DFT results

Within r²SCAN, hexagonal SiC (P6₃mc) (4H phase, compressed in the [21̄1̄0] direction, lateral and shear stresses relaxed) (remark: past the first instability in r2SCAN) is found to have a shortest Si-C distance (among the unstrained crystal's neighbours, at the highest stress) of 1.79 Å and a longest Si-C distance (among the unstrained crystal's neighbours, at the highest stress) of 1.85 Å.